Relaxed structures from a DFT study of the aqueous cleavage of the Si-Si bond of SiF2-Si on an edge of a ten-atom cage cut from silicon and capped with H, as on a (100) face (a cluster model of silicon) by HF2⁻ with NH4⁺; 3 further explicit waters, its parts already together

They can include metastable forms and fragments. Learned potentials proposed many of the starting structures.

The reactants' complex (4 F, 25 H, 1 N, 3 O and 10 Si atoms, singlet), relaxed in B3LYP-D4 in a continuum of water:
43
pbc="F F F"
F 2.136 1.715 -1.486
Si 0.817 1.995 -0.57
F 0.841 3.649 -0.637
Si -1.284 1.484 -1.481
Si -2.705 3.044 -0.44
Si -2.593 2.776 1.895
Si -3.25 0.588 2.447
Si -1.808 -0.965 1.429
Si -2.029 -0.654 -0.887
Si 0.333 -0.577 2.306
Si 1.048 1.575 1.728
Si -0.417 3.13 2.711
F 3.196 -3.648 0.164
F 1.03 -0.581 -0.715
N 3.642 -0.898 -0.351
O 0.707 -3.668 -3.136
O 1.246 -0.999 -3.327
O 0.953 -3.189 -0.486
H -1.277 1.689 -2.959
H -2.325 4.434 -0.814
H -4.112 2.822 -0.876
H -3.52 3.751 2.541
H -3.221 0.423 3.928
H -4.65 0.358 1.992
H -2.254 -2.342 1.792
H -1.399 -1.729 -1.689
H -3.493 -0.7 -1.175
H 1.323 -1.618 1.936
H 0.198 -0.615 3.793
H 2.453 1.834 2.158
H -0.428 2.957 4.191
H 0.026 4.52 2.416
H 2.617 -0.696 -0.508
H 2.19 -3.477 -0.126
H 3.737 -1.902 -0.112
H 4.002 -0.323 0.418
H 4.176 -0.692 -1.201
H 0.846 -2.705 -3.331
H -0.201 -3.856 -3.417
H 1.135 -0.777 -2.369
H 0.592 -0.459 -3.794
H 0.818 -3.478 -1.429
H 0.904 -2.195 -0.527

The products' complex (4 F, 25 H, 1 N, 3 O and 10 Si atoms, singlet), relaxed in B3LYP-D4 in a continuum of water:
43
pbc="F F F"
F -3.184 -1.884 3.092
Si -3.05 -0.957 1.747
F -4.387 -0.047 1.468
Si -1.121 -0.823 0.419
Si -0.244 -2.972 0.059
Si 1.318 -3.113 -1.69
Si 0.359 -2.232 -3.644
Si -0.167 0.031 -3.307
Si -1.775 0.177 -1.602
Si 1.799 1.217 -2.816
Si 2.947 0.339 -0.965
Si 3.312 -1.964 -1.226
F -3.672 -2.206 0.781
F -2.463 0.358 2.778
N 0.182 3.135 0.896
O -2.5 2.884 1.683
O -0.117 0.272 4.212
O 1.678 1.859 2.89
H -0.068 0.032 1.023
H 0.376 -3.468 1.321
H -1.363 -3.895 -0.279
H 1.649 -4.553 -1.909
H -0.878 -2.989 -3.983
H 1.306 -2.373 -4.786
H -0.748 0.597 -4.561
H -3.012 -0.498 -2.087
H -2.118 1.606 -1.349
H 1.477 2.652 -2.572
H 2.699 1.151 -4.002
H 4.249 1.046 -0.804
H 4.252 -2.168 -2.364
H 3.954 -2.523 -0.003
H 0.331 2.697 -0.017
H 0.767 2.647 1.621
H -0.979 0.301 3.748
H -0.832 3.059 1.155
H 0.452 4.122 0.839
H 1.047 1.272 3.378
H -2.541 2.002 2.105
H -3.083 2.813 0.91
H -0.305 0.57 5.114
H 2.303 1.255 2.462
H 2.148 0.57 0.266

An intermediate (4 F, 25 H, 1 N, 3 O and 10 Si atoms, singlet), relaxed in B3LYP-D4 in a continuum of water:
43
pbc="F F F"
F -1.792 0.963 0.781
Si -0.922 -0.586 0.689
F -0.141 -2.17 0.772
Si 1.053 0.467 -0.041
Si 0.434 2.309 -1.357
Si -1.007 1.613 -3.08
Si 0.163 0.088 -4.43
Si 0.795 -1.778 -3.152
Si 2.208 -1.035 -1.426
Si -1.162 -2.819 -2.368
Si -2.366 -1.327 -1.016
Si -2.952 0.544 -2.304
F 0.623 2.555 4.054
F -1.243 -0.753 2.323
N -1.39 3.233 2.286
O 0.488 0.196 4.282
O 2.046 -3.044 2.11
O 2.798 -0.941 3.657
H 1.924 0.908 1.089
H -0.222 3.363 -0.536
H 1.631 2.932 -1.993
H -1.391 2.797 -3.906
H 1.373 0.742 -5.005
H -0.697 -0.344 -5.569
H 1.546 -2.732 -4.023
H 2.726 -2.198 -0.655
H 3.384 -0.369 -2.058
H -1.964 -3.226 -3.558
H -0.821 -4.062 -1.621
H -3.592 -1.992 -0.481
H -3.749 0.141 -3.5
H -3.787 1.495 -1.52
H 2.571 -1.729 3.096
H -1.579 2.377 1.723
H -0.624 3.036 2.966
H -1.107 3.995 1.66
H -2.238 3.511 2.792
H 0.576 1.497 4.149
H -0.156 -0.154 3.634
H 1.251 -2.739 1.621
H 1.366 -0.238 4.059
H 2.702 -3.224 1.419
H 3.243 -1.303 4.438

An intermediate (4 F, 25 H, 1 N, 3 O and 10 Si atoms, singlet), relaxed in B3LYP-D4 in a continuum of water:
43
pbc="F F F"
F -3.07 -1.891 2.828
Si -3.164 -1.207 1.377
F -4.228 -0.013 1.536
Si -1.152 -0.708 0.326
Si -0.096 -2.808 0.181
Si 1.312 -3.093 -1.677
Si 0.256 -2.232 -3.585
Si -0.04 0.078 -3.291
Si -1.762 0.28 -1.715
Si 1.943 1.114 -2.557
Si 2.813 0.244 -0.541
Si 3.315 -1.916 -1.333
F -3.97 -2.299 0.507
F -2.169 0.918 3.548
N 0.097 3.276 0.781
O -2.527 2.814 1.608
O 0.053 0.116 3.961
O 1.68 1.468 2.328
H -0.422 0.246 1.182
H 0.638 -3.02 1.46
H -1.199 -3.812 0.14
H 1.507 -4.566 -1.838
H -1.053 -2.898 -3.843
H 1.121 -2.489 -4.773
H -0.544 0.676 -4.565
H -2.99 -0.416 -2.193
H -2.127 1.697 -1.436
H 1.571 2.561 -2.407
H 2.839 1.091 -3.761
H 4.206 0.839 -0.718
H 4.095 -2.056 -2.607
H 4.092 -2.712 -0.33
H 0.244 3.01 -0.198
H 0.708 2.689 1.39
H -1.21 0.567 3.716
H -0.909 3.121 1.045
H 0.34 4.266 0.896
H 0.693 0.579 3.348
H -2.434 2.121 2.296
H -3.052 2.402 0.905
H 0.111 -0.827 3.741
H 2.481 1.819 2.749
H 2.005 0.971 1.517

An intermediate (4 F, 25 H, 1 N, 3 O and 10 Si atoms, singlet), relaxed in B3LYP-D4 in a continuum of water:
43
pbc="F F F"
F 1.637 -0.97 -1.684
Si 1.737 0.336 -0.513
F 1.958 1.569 0.739
Si 0.702 1.936 -2.032
Si -0.383 3.733 -0.975
Si -2.19 2.963 0.306
Si -3.757 2.006 -1.157
Si -2.76 0.234 -2.331
Si -0.907 1.061 -3.505
Si -2.002 -1.344 -0.774
Si -0.33 -0.409 0.586
Si -1.443 1.29 1.769
F 2.611 -0.77 0.594
F 3.269 0.752 -1.15
N 2.474 0.593 3.216
O 0.956 -3.787 2.831
O 1.318 -3.596 -1.434
O 2.467 -3.29 0.806
H 1.689 2.605 -2.95
H 0.556 4.474 -0.08
H -0.9 4.742 -1.95
H -2.838 4.084 1.053
H -4.261 3.035 -2.113
H -4.94 1.51 -0.394
H -3.764 -0.367 -3.262
H -1.387 2.083 -4.485
H -0.334 -0.051 -4.323
H -3.168 -1.826 0.027
H -1.497 -2.54 -1.515
H -0.116 -1.459 1.645
H -2.622 0.776 2.531
H -0.54 1.908 2.787
H 1.97 -3.532 -0.07
H 2.29 1.001 2.269
H 2.392 1.318 3.938
H 1.795 -0.152 3.409
H 3.419 0.195 3.24
H 0.196 -3.184 2.754
H 0.573 -4.679 2.829
H 0.376 -3.821 -1.369
H 1.859 -3.516 1.599
H 1.34 -2.629 -1.634
H 2.552 -2.284 0.768

An intermediate (4 F, 25 H, 1 N, 3 O and 10 Si atoms, singlet), relaxed in B3LYP-D4 in a continuum of water:
43
pbc="F F F"
F 1.414 2.505 -0.055
Si 0.09 3.633 -0.311
F 1.042 4.815 0.311
Si -1.33 2.208 0.888
Si -2.054 0.648 -0.715
Si -2.984 -1.334 0.154
Si -3.363 -1.056 2.451
Si -1.294 -0.743 3.51
Si -0.334 1.29 2.808
Si 0.178 -2.475 2.912
Si 0.685 -2.403 0.613
Si -1.428 -3.057 -0.2
F 0.337 3.43 -1.938
F -1.14 4.755 -0.641
N 1.013 -1.254 -2.803
O 3.844 0.248 -1.993
O 1.764 1.433 -3.3
O 2.535 0.191 0.175
H -2.563 2.916 1.338
H -0.915 0.317 -1.61
H -3.06 1.353 -1.564
H -4.283 -1.591 -0.538
H -4.033 -2.27 3.003
H -4.273 0.098 2.704
H -1.502 -0.682 4.989
H 1.122 1.088 2.586
H -0.466 2.307 3.893
H 1.403 -2.275 3.75
H -0.421 -3.757 3.404
H 1.409 -3.731 0.492
H -2.001 -4.317 0.373
H -1.401 -3.281 -1.681
H 1.876 -0.621 0.224
H 1.752 -1.84 -3.208
H 1.201 -0.249 -3.023
H 0.106 -1.536 -3.19
H 1 -1.386 -1.772
H 4.653 0.774 -1.89
H 3.235 0.789 -2.553
H 1.294 2.133 -2.805
H 1.791 1.735 -4.221
H 2.006 1.036 0.132
H 3.096 0.153 -0.702
